First-principles data

AlTe, sheet
functional: PBEsol
average two-dimensional elastic modulus E$_{2D}$: 21.58 N/m

Y2Te3, sheet
functional: PBE
average two-dimensional elastic modulus E$_{2D}$: 54.00 N/m